Computed values

## bare Ru(0001) surface, P atom (bonded to 3 Ru of the surface) of reacted PH3 (split into P (on Ru) and 3 × H (on Ru)), areal coverage of 0.99 per square nanometer
r2SCAN+rVV10 results
remark: other products may be lower
adsorbate–surface P–Ru bond length: 2.28 Å
vertical position with respect to the top non-H surface atom prior to adsorption: 1.7 Å